Calculated properties

- bare tetragonal SrTiO3(001), SrO-ended, ordered monolayer of the thiol C6H6S (R-SH → RS* + H*, R = phenyl, H* on a surface anion), 4.95 molecules per nm², 3 per cell: r2SCAN+rVV10 on rev-vdW-DF2 geometries (remark: this kind of calculation missed its lab check; such changes were mostly too negative; protons moved, so the layer isn't quite the equation's product) ΔΦ (vacuum level shift, no band bending) 2.42 eV
- pristine (10-10) surface of wurtzite ZnO, ordered monolayer of the carboxylic acid C9H18O2 (R-COOH → RCOO* + H*, R = octyl, H* on a surface anion), 2.98 molecules per nm², 1 per cell: BEEF-vdW on rev-vdW-DF2 geometries (remark: this kind of calculation missed its lab check; such changes were mostly too negative) ΔΦ (vacuum level shift, no band bending) -0.69 eV
- bare (111)-oriented nickel surface, ordered monolayer of the phosphonic acid C10H6F17O3P (R-PO(OH)2 → RPO3H* + ½ H2, R = 1H,1H,2H,2H-perfluorodecyl), 2.75 molecules per nm², 1 per cell: optB88-vdW on rev-vdW-DF2 geometries (remark: this kind of calculation missed its lab check; such changes were mostly too negative; noisy by about 0.05 eV) work function shift relative to the uncoated surface 0.01 eV
- bare (111)-oriented silver surface, ordered monolayer of the amine C8H19N (R-NH2 → RNH2*, R = octyl), 5.56 molecules per nm², 2 per cell: BEEF-vdW on rev-vdW-DF2 geometries (remark: this kind of calculation missed its lab check; such changes were mostly too negative; not every molecule is bonded to the surface) work function shift relative to the uncoated surface -1.68 eV
- rutile SnO2, clean (110) surface, ordered monolayer of the phosphonic acid C11H26NO3P (R-PO(OH)2 → RPO3H* + H*, R = 11-aminoundecyl, H* on a surface anion), 3.11 molecules per nm², 2 per cell: rev-vdW-DF2 (remark: this kind of calculation missed its lab check; sensitive to the slab's thickness; such changes were mostly too negative; a proton has passed between the heads, so the equation gives their average form) ΔΦ (vacuum level shift, no band bending) -1.36 eV
- TiO2(101) (anatase, clean surface), ordered monolayer of the phosphonic acid C6H6F9O3P (R-PO(OH)2 → RPO3H* + H*, R = 1H,1H,2H,2H-perfluorohexyl, H* on a surface anion), 2.58 molecules per nm², 1 per cell: r2SCAN+rVV10 on rev-vdW-DF2 geometries (remark: this kind of calculation missed its lab check; such changes were mostly too negative) ΔΦ (vacuum level shift, no band bending) 0.01 eV
- pristine NiAl(110), ordered monolayer of the carboxylic acid C13H10O2 (R-COOH → RCOO* + ½ H2, R = biphenyl-4-yl), 4.33 molecules per nm², 2 per cell: optB88-vdW on rev-vdW-DF2 geometries (remark: this kind of calculation missed its lab check; such changes were mostly too negative; noisy by about 0.05 eV) work function shift relative to the uncoated surface -2.03 eV
- bare (110)-oriented copper surface, ordered monolayer of the carboxylic acid C11H5F17O2 (R-COOH → RCOO* + ½ H2, R = 1H,1H,2H,2H-perfluorodecyl), 3.19 molecules per nm², 2 per cell: r2SCAN+rVV10 on rev-vdW-DF2 geometries (remark: this kind of calculation missed its lab check; such changes were mostly too negative; a thicker slab binds a little more weakly) work function shift relative to the uncoated surface 1.26 eV
- bare (111)-oriented iridium surface, ordered monolayer of the sulfonic acid C8H18O3S (R-SO3H → RSO3* + ½ H2, R = octyl), 3.93 molecules per nm², 1 per cell: optB88-vdW on rev-vdW-DF2 geometries (remark: this kind of calculation missed its lab check; such changes were mostly too negative; noisy by about 0.05 eV) work function shift relative to the uncoated surface -0.33 eV
- bare (111)-oriented rhodium surface, ordered monolayer of the thiol C7H8S (R-SH → RS* + ½ H2, R = benzyl), 4.6 molecules per nm², 2 per cell: r2SCAN+rVV10 on rev-vdW-DF2 geometries (remark: this kind of calculation missed its lab check; such changes were mostly too negative) work function shift relative to the uncoated surface -1.56 eV
- bare Al(111), ordered monolayer of the carboxylic acid C13H23F3O2 (R-COOH → RCOO* + ½ H2, R = 12,12,12-trifluorododecyl), 3.63 molecules per nm², 1 per cell: optB88-vdW on rev-vdW-DF2 geometries (remark: this kind of calculation missed its lab check; such changes were mostly too negative; noisy by about 0.05 eV; a thicker slab binds a little more weakly) work function shift relative to the uncoated surface -0.32 eV
- bare monoclinic ZrO2(001), ordered monolayer of the amine C6H7N (R-NH2 → RNH2*, R = phenyl), 2.48 molecules per nm², 2 per cell: BEEF-vdW on rev-vdW-DF2 geometries (remark: this kind of calculation missed its lab check; such changes were mostly too negative; the surface may rebuild to a lower form; includes a rearrangement of the surface) ΔΦ (vacuum level shift, no band bending) -1.27 eV